Simulation summary

crystal & case & functional & remark & energy of the proposed path's top relative to the gas-phase reactant [eV] \\
\hline
H$_2$_ads → 2 H_ads on Mo(110) (N(CH$_3$)$_2$ precoverage = 4.5 nm⁻²) & slab cell with a surface area of 1.12 nm² & RPBE//rev-vdW-DF2 & the layer rearranges into a higher form than its reference, and a lower one may exist; any barrier to entering the layer is left out; no saddle, as the path falls straight to the products & 0.31 \\